DFT results

TaCoRuZn [F4̄3m]; r²SCAN; G 104 GPa; Young modulus 269 GPa; Poisson ratio 0.30; crystal density 12.4 g/cm3; hydrostatic bulk modulus 219 GPa; universal anisotropy index A^U 0.24
PmYbS₃ [Cmcm]; HSE (remark: 4f moments left out); maximum magnitude of the atomic-sphere moment μ(Yb) 0.97 Bohr magnetons
Pt2Te3 [R-3m]; r2SCAN+rVV10; ρ × λ (worst axis) 63.5 ×10⁻¹⁶ Ω m²
beta-GeBr₄; HSE; calculated smallest direct gap 4.24 eV; calculated electronic band gap Eg with SOC included 4.15 eV
HfRuZn₁₁ [C2/m]; r²SCAN; interband imaginary permittivity ε″ at 0.5 eV 93; interband imaginary permittivity ε″ at 0.75 eV 65; interband imaginary permittivity ε″ at 1 eV 47; interband imaginary permittivity ε″ at 1.25 eV 36; interband imaginary permittivity ε″ at 1.5 eV 28; interband imaginary permittivity ε″ at 2 eV 22
SmFeSb₃ [Pbcm], antimony-121 Mössbauer spectra; r²SCAN; site-averaged isomer shift δIS (rel. to InSb) -0.41 mm/s
IrOF₂ [Pca2₁]; r2SCAN+rVV10; Ir-projected spin moment magnitude from a calculation with spin-orbit coupling 0.26 Bohr magnetons; O-projected spin moment magnitude from a calculation with spin-orbit coupling 0.15 Bohr magnetons; total spin moment M_spin with spin–orbit coupling (SOC) 0.63 μB per formula unit
Nd3MnAlS7 [P63]; r²SCAN; electron DOS mass mde 4.3 m0; CB effective density of states at 300 K 2.2e+20 cm⁻³; energy separation to the next conduction band of the same spin 0.00 eV; mh* 2.6 m0; effective hole mass for density of states calculations 4.3 m0; effective valence band density of states (300 K) 2.2e+20 cm⁻³
La₂Pt₃AlSi₄ [P4̄m2]; r²SCAN; average atomic basin volume of lanthanum from Bader analysis 20.3 Å^3; average atomic basin volume of platinum from Bader analysis 24.3 Å^3; average atomic basin volume of aluminum from Bader analysis 8.5 Å^3; average atomic basin volume of silicon from Bader analysis 15.5 Å^3
Ca₃Cu₂Ge₃ [Cmcm]; r²SCAN; formation energy per atom -0.56 eV/atom
Ag₂In₂GeS₆ [Cc]; r2SCAN + spin-orbit coupling; r2SCAN band gap with spin-orbit coupling 1.37 eV; vs measured: band gap 2.3 eV (monoclinic)
CaIrF₆ [C2/m]; r²SCAN; energy separation to the next valence band of the same spin 0.00 eV
Cs₂PaCl₇ [C2/c]; r2SCAN+rVV10; calculated bandgap energy 2.36 eV
Er₂FeGa₈ [P4/mmm]; r²SCAN; occupation n_4p per Ga atom 2.0; gallium 4p band centre (filled states only, Fermi level at zero) -3.60 eV
FrYZnSe₃ [Cmcm]; r2SCAN+rVV10; calculated smallest direct gap 2.53 eV; calculated electronic band gap Eg with SOC included 2.43 eV; calculated minimum direct band gap with spin-orbit coupling 2.43 eV
CaPt2GaGe [P4/nmm]; r²SCAN; occupation n_4s per Ge atom 1.5; germanium 4s band centre (filled states only, Fermi level at zero) -9.14 eV; occupation n_4p per Ge atom 2.9; germanium 4p band centre (filled states only, Fermi level at zero) -4.05 eV